Computed values

At the HSE06+SOC level, holes in rhombohedral AgZnF3 in R-3c (remark: The holes are so heavy that they may hop rather than move in bands, which the calculation assumes) shows a S (300 K, doping 1e+18 cm⁻³) of 891 uV/K, a S (300 K, doping 1e+19 cm⁻³) of 692 uV/K, a S (300 K, doping 1e+20 cm⁻³) of 494 uV/K and a S (300 K, doping 1e+21 cm⁻³) of 295 uV/K.
According to r²SCAN+SOC, n-type conduction in tetragonal KBa4Sb3O in I4/mcm (remark: The undoped crystal's own electrons and holes change the coefficient by 10 μV/K or more up to 10¹⁸ per cm³ at 900 K, and the second set's often at heavier doping and lower temperature too. Those values hang on the gap, and on giving electrons and holes the same relaxation time. r2SCAN usually makes a gap too narrow. HSE06 gives these bands a gap of 1.59 eV) has a S (300 K, doping 1e+18 cm⁻³) of -705 uV/K, a S (300 K, doping 1e+19 cm⁻³) of -506 uV/K, a S (300 K, doping 1e+20 cm⁻³) of -307 uV/K and a S (300 K, doping 1e+21 cm⁻³) of -102 uV/K.